First-principles data

Task: estimate the DFT (r2SCAN) result for neutral Va_N in CrMg2N3 [Cmc21] (Wyckoff 4a, (x, y, z) = (0, 0.37, 0.11), N-rich chemical potentials).
Answer: formation energy before relaxation 2.71 eV and change in total magnetization 1 Bohr magnetons

Q: What does hybrid DFT (HSE06) give for a random alloy of Ag0.25Cu1.75ZnSiS4 [Pc]?
A: The calculated E_gap is 3.02 eV.

Task: estimate the hybrid DFT (HSE06) result for β-Ca3N2 (10-11) (terminated by Ca over N, Ca and N, from the bulk band edges).
Answer: CBM depth below vacuum 1.66 eV

Task: estimate the DFT (r2SCAN) result for MoNb4Sb4 (310) [I4/m] (terminated by Sb (out of NbSb) over Nb, Sb, Nb (out of NbSb) and Mo).
Answer: outward displacement of the outermost Sb atoms relative to the slab centre 0.32 Å

Q: What does DFT (r2SCAN) give for the (110) surface of Zr3In [Pm-3m] (ending in half a plane of ZrIn over 2 Zr)?
A: The outward displacement of the outermost Zr atoms relative to the slab centre is -0.19 Å and the outward displacement of the outermost In atoms relative to the slab centre is -0.01 Å.

Task: estimate the r2SCAN with HSE06 band edges result for N_O in hexagonal perovskite NiBaO3.
Answer: zero-phonon line for hole capture in charge state -1 2.55 eV, relaxation energy E_rel (hole capture, initial charge -1) 0.55 eV, mean phonon energy ħω for hole capture at q = -1 45 meV, HR factor S, lower limit (h⁺ capture, charge state -1) 12.1, classical barrier for nonradiative hole capture in charge state -1 1.84 eV and PL band maximum ħω_max for radiative capture of a VBM hole in charge state -1 2.01 eV

Task: estimate the DFT (r2SCAN) result for a Va_Ge-Si_Ge pair in argutite (GeO2) (remark: the host may rearrange around Si_Ge–v_Ge(0); Si_Ge–v_Ge can rearrange into a lower defect; v_Ge(0) can rearrange into a lower defect; the host may rearrange around v_Ge(0); v_Ge can rearrange into a lower defect).
Answer: binding energy E_b for Si_Ge (q = 0) + Va_Ge (q = 0) ⇌ (Si_Ge–Va_Ge) (q = 0) (> 0 is attractive) -0.09 eV

Q: What does r2SCAN+rVV10 give for the (10-10) surface of BaMg2P2 [P-3m1] (ending in half a plane of Ba over MgP, from the bulk band edges)?
A: The CBM depth below vacuum is 1.55 eV.

Task: estimate the r2SCAN+rVV10 with HSE06 band edges result for In vacancy in SrIn2S4 [Fddd] (site 32h at 0.09 0 0.95) (remark: further charges may be stable).
Answer: (+3/+2) CTL above the VBM 0.47 eV, (+3/+2) CTL below the CBM 2.75 eV, (+2/+1) CTL above the VBM 0.58 eV, (+2/+1) CTL below the CBM 2.64 eV, (+1/−1) CTL above the VBM 1.51 eV and (+1/−1) CTL below the CBM 1.70 eV

Q: What does hybrid DFT (HSE06) give for a Sr_Hf-Sr_Hf pair in ordered Hf0.5Zr0.5O2 [Pc] (long-range-ordered alloy)?
A: The metastable (−1/−2) CTL above the VBM is 1.07 eV, the metastable (−1/−2) CTL below the CBM is 4.51 eV, the metastable (−2/−3) CTL above the VBM is 1.83 eV and the metastable (−2/−3) CTL below the CBM is 3.75 eV.

Q: What does r2SCAN with HSE06 band edges give for Zr_Tm in double perovskite NbTmBa2O6 (at the allowed chemical potentials that minimize its formation energy) (remark: further charges may be stable)?
A: The formation energy (E_F = E_g/2) is -1.79 eV.

Q: What does DFT (r2SCAN) give for the (110) surface of GaIrS [Pmn21] (ending in GaS over Ir, from the bulk band edges)?
A: The CBM depth below vacuum is 4.38 eV.

Task: estimate the r2SCAN on a learned potential's paths result for calcium vacancy hopping in orthorhombic SnCaO3 (ion charge: 2, path: the easiest that leads in all three directions).
Answer: energy barrier for 3D migration 3.01 eV

Q: What does DFT (r2SCAN) give for In4Rh2Y5 (100) [Pbam] (terminated by Y over In)?
A: The outward displacement of the outermost Y atoms relative to the slab centre is -0.36 Å.

Task: estimate the hybrid DFT (HSE06) result for a Hf_Y-F_O pair in cubic Y2O3.
Answer: total magnetisation (charge state +2) 0 Bohr magnetons, total magnetisation (charge state 0) 0 Bohr magnetons, total magnetisation (charge state -1) 1 Bohr magnetons and total magnetisation (charge state -2) 2 Bohr magnetons

Task: estimate the DFT (r2SCAN) result for Mn3Zn3O8 (001) [C2/m] (terminated by a half layer of Mn over Zn).
Answer: mean in-plane tensile surface stress -1.3 N/m